Simulation summary

According to HSEsol, ScBiSe3 [P21/m] has a theoretical minimum direct band gap of 1.706 eV.
According to DFT-PBEsol, CuCsF3 [I4/mcm] has a V/N of 16.3 Å^3/atom.
According to DFT-r2SCAN, a neutral aluminum antisite on the copper site (next to 3 Al, 6 Cu and 3 Ni) in Al2Cu2Ni [R3m] (supercell size: 35 atoms) has a density of states within about 0.4 eV of the Fermi energy of 0.449 states/eV per atom.
According to PET-OMat-S (machine-learned potential), a zirconium substitutional on lanthanum (site 1 of 2) in La5CaS8 [I-4] (on 1 of 10 sublattice sites) has a substitutional energy of 2.20 eV.
According to revPBE0, HfBi2FeO6 [P2_1/c] has a theoretical gap between the highest occupied and lowest unoccupied levels of 3.503 eV and a largest atomic spin magnetic moment of 3.585 μ_B.
According to DFT-HSE06, NiSc3C4(100) surface [Immm] (8.5 Å slab) has a work function φ of 3.92 eV.
According to r2SCAN+D3(BJ), a germanium substitutional on boron in NaBC [P-6m2] (on 1 of 12 sublattice sites) (remark: doubtful) has a net spin magnetic moment per cell of 0.000 μ_B and a largest atomic spin magnetic moment of 0.000 μ_B.
According to B3PW91, a europium substitutional on barium (10-fold site) in BaHBr2 [P2/m] (on 1 of 8 sublattice sites) has a theoretical gap between the highest occupied and lowest unoccupied levels of 3.803 eV, a net spin magnetic moment per cell of 7 μ_B and a largest atomic spin magnetic moment of 6.735 μ_B.
According to DFT-r2SCAN, an aluminum substitutional on mercury (site 3 of 3) in Zn5Hg3S6Se2 [P3m1] (on 1 of 9 sublattice sites) has a theoretical gap between the highest occupied and lowest unoccupied levels of 0.000 eV.
At the PET-OMAD-S (machine-learned potential) level, GaPt2La(11-20) surface [P6_3/mmc] (10.9 Å slab) shows a specific surface energy of 1.02 J/m2.
At the DFT-r2SCAN level, a gallium substitutional on mercury (site 1 of 4) in Zn3Hg4CdTe8 [Cm] (on 1 of 12 sublattice sites) (remark: doubtful) shows a substitutional energy of 0.15 eV.
At the DFT-r2SCAN level, RuAl2 [Fddd] shows a formation energy from the elements of -0.78 eV per atom.
According to PET-MAD-S 1.6 (machine-learned potential), Pb2Ag3CuTe6 [P1] has a speed of sound (shear waves, polycrystal) of 1.085 km/s and a Debye temperature from elastic constants of 113.7 K.
At the MACE-MPA-0 (machine-learned potential) level, a neutral palladium antisite on the selenium site in a sheet of PdSeO3 (40-site supercell, all Δμ = 0 relative to the elemental phases) (remark: doubtful: it relaxed to a cell whose proportions differ from the given one's by over 8%) shows an E_form of 3.62 eV.
At the HSE06+D3(BJ) level, P substituting for S (site 2 of 6) in ScAs3S6 [P21/m] (1 in 24) shows a theoretical widest DOS gap near the Fermi level E_F of 0.797 eV, a theoretical gap between the highest occupied and lowest unoccupied levels of 0.797 eV, a net spin magnetic moment per cell of 1 μ_B and a largest atomic spin magnetic moment of 0.322 μ_B.
According to rMS-RPBEl, a neutral vacant platinum site (site 1 of 5) in Pt14RhW [P4/mmm] (32-site supercell, all Δμ = 0 relative to the elemental phases) (remark: doubtful: it includes the strain energy of another functional's geometry) has an E_form of 1.13 eV.